tetragonal Zn2SSe (No. 122), -1% biaxial strain in the (110) plane | r²SCAN+D4 | computed minimum direct band gap 2.323 eV
tetragonal BeHg4Se5 (No. 82), -2% biaxial strain in the (001) plane | PBEsol | lowest Γ-point phonon frequency excluding acoustic modes (imaginary reported as negative) 26.24 cm^-1
trigonal Nb2W (No. 164) | TM | mean density of states in a window of roughly ±0.4 eV centred on EF 0.953 states/eV per atom
rhombohedral Li3MoO3F3 (No. 146), at 1.5 GPa | DD-r²SCANH | computed bandgap energy 7.6 eV
SrCa2NAs (P4/mmm) | PBEsol | lowest Γ-point phonon frequency excluding acoustic modes (imaginary reported as negative) 21.07 cm^-1
cubic HfAuAl (No. 216), -0.5% biaxial strain in the (001) plane | DD-r²SCANH | computed minimum direct band gap 1.139 eV
monoclinic BaBiO3 (C2/m), -2% biaxial strain in the (001) plane | r²SCAN | lowest Γ-point phonon frequency excluding acoustic modes (imaginary reported as negative) 70.75 cm^-1
Li3AgSn2O6 (P21) | r²SCAN | mean Sn-site bond distance (CN = 4) 1.965 Å